Simulation summary

When K2Rb2CdP2 in R3m is calculated with r2SCAN+D3(BJ), the hole mass (harmonic mean over directions) is 2.613 m_e. When the (110) surface of Ti5Zn4Al in P4/mmm (5.9 Å film) is calculated with DFT-PBEsol (remark: doubtful), the net moment is 0.00 μB per atom. When a neutral vacancy on the lanthanum sublattice in LaPd₆Bi in P4/mmm (supercell of 32 atoms) is calculated with DFT-r2SCAN, the mean outward shift of the defect site's first shell of neighbours is -0.087 Å and the largest shift of a host atom is 0.121 Å. When a neutral vacancy on the iridium sublattice (next to 6 Fe and 6 Ir) in FeIr₂ in P2₁/m (24-atom simulation cell, Ir-rich chemical potentials) is calculated with DFT-PBEsol, the defect formation energy is 2.42 eV. We ran DFT-HSE06 on a neutral P vacancy (site 4 of 5) in In5GaP5Sb in Pmm2 (24-atom cell, from the pure elements) (remark: doubtful: it includes the strain energy of another functional's geometry) and found that its defect formation energy is 3.00 eV. When BaPbTiSnO₆ in Pmmm is calculated with DD-r2SCANH, the theoretical band gap is 4.30 eV. We ran rMS-RPBEl on BiGaSnTe in R3m and found that its density of states within about 0.4 eV of the Fermi level is 0.113 states/eV per atom. When platinum incorporated on the silver sublattice in Au₂AgSn in P4/mmm (1 in every 8 substituted) is calculated with DFT-HSE06, the substitution energy is -0.32 eV.